First-principles data

With r2SCAN+rVV10, we obtain for the band of the bend of OH bonded to Si (mixed with the bend of NH bonded to two Si; motion of the slab's own bonds; 9 modes per cell) on β-Si3N4(0001) with OH and NH coverages of 6.0 and 6.0 nm⁻² (1.5 nm² cell) (remark: such values missed their lab check in r2SCAN+rVV10) a harmonic wavenumber of the band's lowest mode of 990 cm-1, a harmonic wavenumber of the band's highest mode of 1017 cm-1, a harmonic wavenumber (as seen by a field normal to the surface) of 1017 cm-1 and a harmonic wavenumber (as seen by a field parallel to the surface) of 990 cm-1.

With r2SCAN+rVV10, we obtain for the band of the antisymmetric C-H stretch of CH3 bonded to N (the lower in wavenumber of 2 such; 2 modes per cell) at the reacting site after the step SiMe3(NMe2) → SiMe3* + NMe2* on clean Si(100)-p(2×2) with buckled dimers (1.2 nm² cell) (remark: the product may have lower forms) a harmonic wavenumber of the band's lowest mode of 2997 cm-1 and a harmonic wavenumber of the band's highest mode of 3006 cm-1.

With r2SCAN+rVV10, we obtain for the band of the rock of CH3 bonded to N (mixed with the rock of CH3 bonded to C; rock of CH2 bonded to C and N; the lower in wavenumber of 2 such; 7 modes per cell) at the reacting site after the step Hf(NEtMe)4 → Hf(NEtMe)3* + NEtMe* on bare α-quartz SiO2(0001), closed by siloxane bridges (1.4 nm² cell) (remark: such values missed their lab check in r2SCAN+rVV10; the product may have lower forms) a harmonic wavenumber of the band's lowest mode of 1097 cm-1 and a harmonic wavenumber of the band's highest mode of 1133 cm-1.

Calculations on the band of the Ge-H stretch of GeH bonded to three Ge (2 modes per cell) at the reacting site after the step Ge-H* + MoO2Cl2 → Ge-MoO2Cl* + HCl on Ge(100)-(2×1), with one H on each dimer atom (1.3 nm² cell) with r2SCAN+rVV10 (remark: the product may have lower forms) yield a harmonic wavenumber of the band's lowest mode of 2077 cm-1 and a harmonic wavenumber of the band's highest mode of 2093 cm-1.

Calculations on the band of the antisymmetric Al-F stretch of F bonded to two Al (mixed with the motion of the slab's own bonds; skeletal bend at Al bonded to three F and three O; the lower in wavenumber of 2 such; 8 modes per cell) on fluorinated α-Al2O3(0001), with 15.3 bridging F per nm² (1.4 nm² cell) with r2SCAN+rVV10 (remark: such values missed their lab check in r2SCAN+rVV10; less sure, as it couples to atoms that were held) yield a harmonic wavenumber of the band's lowest mode of 503 cm-1 and a harmonic wavenumber of the band's highest mode of 511 cm-1.

Calculations on the band of the Al-N stretch of NH3 bonded to Al (mixed with the motion of the slab's own bonds; wag of NH2 bonded to Al; 4 modes per cell) on (3 NH2 + NH3)/AlN(0001) with one adsorbate atop every surface Al (1.0 nm² cell) with r2SCAN+rVV10 (remark: the slab has an unscreened polarization field) yield a harmonic wavenumber of the band's lowest mode of 578 cm-1 and a harmonic wavenumber of the band's highest mode of 585 cm-1.